DFT results

Pd5In in P4/mmm, No. 123 | r2SCAN+SOC | ΔH_f: -0.24 eV per atom
NaSr2RbCl6 in R3 | PET-OMAD-S (machine-learned potential) | ΔH_f: -2.26 eV per atom
MoCu4 in I4/m | GGA-PBEsol | ΔH_f: 0.30 eV per atom
Ag2SCl6 in C2/m | r2SCAN+rVV10 (remark: doubtful: it includes the strain energy of another functional's geometry) | ΔH_f: -0.42 eV per atom
Au2Al2Se3S in P1 | rMS-RPBEl | ΔH_f: -0.50 eV per atom
YAlGe in P-6m2, No. 187 | r2SCAN+D3(BJ)-ATM | ΔH_f: -0.71 eV per atom
BaGa2Po4 in I422 | r²SCAN | ΔH_f: -0.72 eV per atom
ordered Cd0.5Zn0.5GeO2 in Pm, No. 6 | DFT-LDA (remark: doubtful: it relaxed to a cell whose proportions differ from the given one's by over 8%) | ΔH_f: -1.35 eV per atom
NbMoGe4 in C2/m | r²SCAN | ΔH_f: -0.17 eV per atom
ordered Mg0.25Zn0.75S0.5Se0.5 in Pm, No. 6 | rSCAN (remark: doubtful: it includes the strain energy of another functional's geometry) | ΔH_f: -1.07 eV per atom
YRhCuZn in F-43m, No. 216 | PBEsol+SOC (remark: doubtful: it includes the strain energy of another functional's geometry) | ΔH_f: -0.33 eV per atom
BiSb3S4Te2 in Cm, No. 8 | r2SCAN+rVV10 (remark: doubtful: it includes the strain energy of another functional's geometry) | ΔH_f: -0.30 eV per atom
Be2Zn3Se4Te in R3m | vdW-DF-cx (remark: doubtful: it includes the strain energy of another functional's geometry) | ΔH_f: -0.61 eV per atom
Pb2ClF5 in I4mm, No. 107 | r²SCAN | ΔH_f: -2.06 eV per atom
Be2Zn3S2Te3 in R3m, No. 160 | GGA-PBEsol | ΔH_f: -0.47 eV per atom
Ti2Nb in Cmcm, No. 63 | OFR2 | ΔH_f: 0.09 eV per atom
In2TiF6 in C2/m, No. 12 | r²SCAN (remark: doubtful: it includes the strain energy of another functional's geometry) | ΔH_f: -2.90 eV per atom
Hf3In3Al2 in P-62m | SevenNet-l3i5 (machine-learned potential) (remark: doubtful: it relaxed to a cell whose proportions differ from the given one's by over 8%) | ΔH_f: -0.20 eV per atom
IrPt in Pmma, No. 51 | r²SCAN | ΔH_f: 0.20 eV per atom
CsKAg2O4 in C2 | r²SCAN | ΔH_f: -0.74 eV per atom
NaIrSe2 in P-3m1 | r²SCAN | ΔH_f: -0.76 eV per atom
MoRu4Al3 in P4/mmm, No. 123 | HSE | ΔH_f: -0.77 eV per atom
Al3B2As5 in I-4m2, No. 119 | optB88-vdW (remark: doubtful: it includes the strain energy of another functional's geometry) | ΔH_f: -0.20 eV per atom
WNi3Cd2 in P4/mmm, No. 123 | HSE | ΔH_f: 0.12 eV per atom
Na4SrAs2 in R-3m, No. 166 | DFT-LDA | ΔH_f: -0.66 eV per atom
Mg2ZnO3 in Pmmm, No. 47 | HSE (remark: doubtful: it includes the strain energy of another functional's geometry) | ΔH_f: -2.38 eV per atom
Ta4W4CuRu in Cmmm, No. 65 | GGA-PBEsol | ΔH_f: -0.04 eV per atom
SrSbAs in P3m1, No. 156 | r2SCAN+D3(BJ) | ΔH_f: -0.70 eV per atom
RuNiCuAl3 in Amm2 | BLYP (remark: doubtful: it includes the strain energy of another functional's geometry) | ΔH_f: -0.36 eV per atom
Hf2PdPt3 in P4mm | MS-B86bl (remark: doubtful: it includes the strain energy of another functional's geometry) | ΔH_f: -1.01 eV per atom
ordered Ba0.75Sr0.25Sn2 in Pmn21, No. 31 | optB88-vdW (remark: doubtful: it includes the strain energy of another functional's geometry) | ΔH_f: -0.52 eV per atom
ordered Zn0.5Cd0.5S0.25Se0.5Te0.25 in Amm2, No. 38 | BEEF-vdW | ΔH_f: -0.60 eV per atom